{"compound": "ZrSi5N8", "space_group": "I-4", "method": "rev-vdW-DF2", "remark": "doubtful: it includes the strain energy of another functional's geometry", "ΔHf [eV per atom]": -1.1}
{"compound": "SnSSe", "space_group": "Pc", "method": "MS2", "remark": "doubtful: it includes the strain energy of another functional's geometry", "ΔHf [eV per atom]": -0.4}
{"compound": "MgAuP", "space_group": "Pnma", "method": "MACE-MPA-0 (machine-learned potential)", "ΔHf [eV per atom]": -0.3}
{"compound": "RuCoPtSi6", "space_group": "Cmmm", "method": "DFT-PBE", "ΔHf [eV per atom]": -0.4}
{"compound": "Ca2GdIn2P4", "space_group": "Pnnm", "method": "PBE+U", "ΔHf [eV per atom]": -0.8}
{"compound": "Ir2AgCuAl12", "space_group": "P3m1", "method": "DFT-PBEsol", "ΔHf [eV per atom]": -0.3}
{"compound": "Ni3Sn4", "space_group": "C2/m", "method": "DFT-r2SCAN", "ΔHf [eV per atom]": -0.2, "observed": "formation enthalpy = -168 kJ/mol (298 K)"}
{"compound": "Ni6InBi", "space_group": "Pmm2", "method": "DFT-PBE", "ΔHf [eV per atom]": 0.0}